| Formula | Space group | Theory | Mean nearest-neighbour (NN) separation for indium [Å] |
|---|---|---|---|
| Al2AsGaIn3N3P2 | #1 | r²SCAN | 2.268 |
| InGa3Al2N3AsP2 | P1 | r²SCAN | 2.174 |